monoclinic Ni6Pt2Ge (C2/m, no. 12)
functional: r²SCAN
V/N: 12.0 Å³ per atom